First-principles data

CuNbO3 in C2 was studied in r2SCAN, where its compression modulus equals 101 GPa.
Bi4Te5S in Cm was studied in r2SCAN+rVV10, where its compression modulus equals 29 GPa.